Simulation summary

PBE0-D3(BJ) gives the gas-phase reaction HfF3 → HfF2 + F a reactant Hf-F distance to the leaving group of 1.890 Å, a total bond order to the leaving ligand (Wiberg-Mayer analysis) of 0.85, a relaxed force constant of the bond that breaks of 423 N/m, a Σq_Bader over the atoms of the leaving ligand, reactant state of -0.73 e and a D<sub>e</sub> to unrelaxed fragments of 659 kJ/mol.